[r2SCAN shifted to the HSE06 gap] SrTbCuS3 in Cmcm: refractive index at long wavelengths = 2.42, electronic permittivity = 5.85, refractive index at 589 nm = 2.56, birefringence at long wavelengths = 0.085, birefringence at 589 nm = 0.095, onset of direct absorption at 1 per μm = 2.87 eV
[r2SCAN shifted to the HSE06 gap] Na3LiCe2S6 in C2/m: refractive index at long wavelengths = 2.36, electronic permittivity = 5.55, refractive index at 589 nm = 2.64, birefringence at long wavelengths = 0.189, birefringence at 589 nm = 0.313, onset of direct absorption at 1 per μm = 2.57 eV
[r2SCAN shifted to the HSE06 gap] BaSn(PO4)2 in P-3: refractive index at long wavelengths = 1.67, electronic permittivity = 2.79, refractive index at 589 nm = 1.69, birefringence at long wavelengths = 0.029, birefringence at 589 nm = 0.032, Abbe number = 67
[r2SCAN shifted to the HSE06 gap] PbAlO(AsO4) in C2/c: refractive index at long wavelengths = 1.97, electronic permittivity = 3.88, refractive index at 589 nm = 2.01, birefringence at long wavelengths = 0.054, birefringence at 589 nm = 0.058, Abbe number = 34
[r2SCAN+rVV10 shifted to the HSE06 gap] RbZrS2F in P2_1/m: refractive index at long wavelengths = 2.17, electronic permittivity = 4.71, refractive index at 589 nm = 2.33, birefringence at long wavelengths = 0.431, birefringence at 589 nm = 0.620, onset of direct absorption at 1 per μm = 2.87 eV
[r2SCAN shifted to the HSE06 gap] ZnV4S8 in F-43m: refractive index at long wavelengths = 3.35, electronic permittivity = 11.2, refractive index at 589 nm = 4.19, onset of direct absorption at 1 per μm = 1.57 eV, theoretical onset above band gap = 0.13 eV, onset of direct absorption at 10 per μm = 1.61 eV
[r2SCAN+rVV10 shifted to the HSE06 gap] C5H13NO in P212121: refractive index at long wavelengths = 1.57, electronic permittivity = 2.46, refractive index at 589 nm = 1.58, birefringence at long wavelengths = 0.015, birefringence at 589 nm = 0.018, Abbe number = 69
[r2SCAN shifted to the HSE06 gap] Mg2H3F in Cmcm: refractive index at long wavelengths = 1.68, electronic permittivity = 2.81, refractive index at 589 nm = 1.71, birefringence at long wavelengths = 0.062, birefringence at 589 nm = 0.069, Abbe number = 33
[r2SCAN+U shifted to the HSE06 gap] Ni3(PO4)(P2O7) in P2_1/c: refractive index at long wavelengths = 2.34, electronic permittivity = 5.49, refractive index at 589 nm = 1.48, birefringence at long wavelengths = 0.729, birefringence at 589 nm = 0.528, onset of direct absorption at 1 per μm = 1.02 eV
[r2SCAN+rVV10 shifted to the HSE06 gap] C8H14N2O7S2 in P2/c: refractive index at long wavelengths = 1.68, electronic permittivity = 2.83, refractive index at 589 nm = 1.71, birefringence at long wavelengths = 0.132, birefringence at 589 nm = 0.141, Abbe number = 31
[r2SCAN shifted to the HSE06 gap] calcite-type GaBO3 in R-3c: refractive index at long wavelengths = 1.80, electronic permittivity = 3.23, refractive index at 589 nm = 1.81, birefringence at long wavelengths = 0.073, birefringence at 589 nm = 0.075, Abbe number = 70
[r2SCAN shifted to the HSE06 gap + SOC] alpha-Bi2Sn2O7 in Cc: refractive index at long wavelengths = 2.23, electronic permittivity = 4.97, refractive index at 589 nm = 2.32, birefringence at long wavelengths = 0.028, birefringence at 589 nm = 0.032, Abbe number = 18
[r2SCAN+rVV10 shifted to the HSE06 gap] Na3Sr3Bi2Sb in P-62m: refractive index at long wavelengths = 3.04, electronic permittivity = 9.22, refractive index at 589 nm = 4.02, birefringence at long wavelengths = 0.013, birefringence at 589 nm = 0.516, onset of direct absorption at 1 per μm = 1.29 eV
[r2SCAN+U shifted to the HSE06 gap] FePdPt2O6 in Cmmm: refractive index at long wavelengths = 2.82, electronic permittivity = 7.93, refractive index at 589 nm = 3.16, birefringence at long wavelengths = 0.115, birefringence at 589 nm = 0.341, onset of direct absorption at 1 per μm = 2.25 eV
[r2SCAN shifted to the HSE06 gap] Na4Tl3CoO8 in R-3m: refractive index at long wavelengths = 2.17, electronic permittivity = 4.70, refractive index at 589 nm = 2.29, birefringence at long wavelengths = 0.221, birefringence at 589 nm = 0.278, onset of direct absorption at 1 per μm = 2.60 eV
[r2SCAN shifted to the HSE06 gap] In3GaF6 in Fm-3m: refractive index at long wavelengths = 1.99, electronic permittivity = 3.97, refractive index at 589 nm = 2.13, Abbe number = 8.1, onset of direct absorption at 1 per μm = 2.93 eV, theoretical onset above band gap = 0.00 eV
[r2SCAN+rVV10 shifted to the HSE06 gap] Rb3Pb2Br5Cl2 in I4/mmm: refractive index at long wavelengths = 1.91, electronic permittivity = 3.67, refractive index at 589 nm = 2.05, birefringence at long wavelengths = 0.099, birefringence at 589 nm = 0.182, onset of direct absorption at 1 per μm = 2.64 eV
[r2SCAN shifted to the HSE06 gap + SOC] BiGaO3 in R3c: refractive index at long wavelengths = 2.35, electronic permittivity = 5.50, refractive index at 589 nm = 2.44, birefringence at long wavelengths = 0.063, birefringence at 589 nm = 0.082, Abbe number = 19
[r2SCAN shifted to the HSE06 gap] Cs2CeNp3O12 in R-3m: refractive index at long wavelengths = 2.01, electronic permittivity = 4.05, refractive index at 589 nm = 2.08, birefringence at long wavelengths = 0.022, birefringence at 589 nm = 0.017, Abbe number = 21
[r2SCAN+rVV10 shifted to the HSE06 gap] MgHg3S4 in P-43m: refractive index at long wavelengths = 2.57, electronic permittivity = 6.63, refractive index at 589 nm = 2.74, onset of direct absorption at 1 per μm = 1.38 eV, theoretical onset above band gap = 0.02 eV, onset of direct absorption at 10 per μm = 2.59 eV
[r2SCAN+rVV10 shifted to the HSE06 gap] RbInNpCl6 in P4_2nm: refractive index at long wavelengths = 1.79, electronic permittivity = 3.22, refractive index at 589 nm = 1.93, birefringence at long wavelengths = 0.030, birefringence at 589 nm = 0.045, onset of direct absorption at 1 per μm = 2.42 eV
[r2SCAN+rVV10 shifted to the HSE06 gap] Se in C2221: refractive index at long wavelengths = 2.84, electronic permittivity = 8.08, refractive index at 589 nm = 3.45, birefringence at long wavelengths = 0.382, birefringence at 589 nm = 0.698, onset of direct absorption at 1 per μm = 2.27 eV; vs measured: Se (amorphous): electronic permittivity 6.6 (298 K); Se (red amorphous): refractive index 2.92; Se (trigonal, P3121): size of the birefringence 1.04
[r2SCAN shifted to the HSE06 gap] CaAl2Ge2O8 in P-3: refractive index at long wavelengths = 1.62, electronic permittivity = 2.61, refractive index at 589 nm = 1.63, birefringence at long wavelengths = 0.001, birefringence at 589 nm = 0.001, Abbe number = 60; vs measured: CaAl2Ge2O8 (phase not stated): refractive index 1.641 (at 589 nm, least principal value)
[r2SCAN shifted to the HSE06 gap] In2Nb3Cl9 in C2/m: refractive index at long wavelengths = 2.54, electronic permittivity = 6.44, refractive index at 589 nm = 2.20, birefringence at long wavelengths = 0.016, birefringence at 589 nm = 0.106, onset of direct absorption at 1 per μm = 1.48 eV
[r2SCAN shifted to the HSE06 gap] K3Cu2PdF9 in P4/mmm: refractive index at long wavelengths = 1.68, electronic permittivity = 2.82, refractive index at 589 nm = 1.73, birefringence at long wavelengths = 0.036, birefringence at 589 nm = 0.038, Abbe number = 17
[r2SCAN shifted to the HSE06 gap] Li4YPu3S8 in R-3m: refractive index at long wavelengths = 2.42, electronic permittivity = 5.87, refractive index at 589 nm = 2.85, birefringence at long wavelengths = 0.255, birefringence at 589 nm = 0.536, onset of direct absorption at 1 per μm = 2.12 eV
[r2SCAN shifted to the HSE06 gap] Cs2CaRuH6 in P-3m1: refractive index at long wavelengths = 1.82, electronic permittivity = 3.31, refractive index at 589 nm = 1.89, birefringence at long wavelengths = 0.113, birefringence at 589 nm = 0.137, onset of direct absorption at 1 per μm = 3.10 eV
[r2SCAN+rVV10 shifted to the HSE06 gap] CsLiThBr6 in P-31c: refractive index at long wavelengths = 1.70, electronic permittivity = 2.91, refractive index at 589 nm = 1.74, birefringence at long wavelengths = 0.007, birefringence at 589 nm = 0.008, Abbe number = 33
[r2SCAN+U shifted to the HSE06 gap] CrSn(BO3)2 in P-1: refractive index at long wavelengths = 1.82, electronic permittivity = 3.32, refractive index at 589 nm = 1.86, birefringence at long wavelengths = 0.094, birefringence at 589 nm = 0.109, Abbe number = 30
[r2SCAN+rVV10 shifted to the HSE06 gap] MgHgSeS in R3m: refractive index at long wavelengths = 2.51, electronic permittivity = 6.31, refractive index at 589 nm = 2.68, birefringence at long wavelengths = 0.083, birefringence at 589 nm = 0.069, onset of direct absorption at 1 per μm = 1.26 eV
[r2SCAN+rVV10 shifted to the HSE06 gap] BaSrZnP2 in Cmc2_1: refractive index at long wavelengths = 2.92, electronic permittivity = 8.54, refractive index at 589 nm = 3.48, birefringence at long wavelengths = 0.029, birefringence at 589 nm = 0.099, onset of direct absorption at 1 per μm = 1.63 eV
[r2SCAN+rVV10 shifted to the HSE06 gap] H3B3O6 in Pnma: refractive index at long wavelengths = 1.51, electronic permittivity = 2.27, refractive index at 589 nm = 1.52, birefringence at long wavelengths = 0.135, birefringence at 589 nm = 0.138, Abbe number = 87; vs measured: refractive index 1.507 (orthorhombic, HBO2-III, at 589 nm, greatest principal value)